First-principles data

r2SCAN run on BaCaMnO4 (#107), uniaxially strained by +1.5% along [001] finished: net moment = 0.00 μB/atom
r2SCAN run on InAl3STe5 (Cm), at 4.5 GPa (remark: doubtful) finished: mean electron mass = 0.25 m_e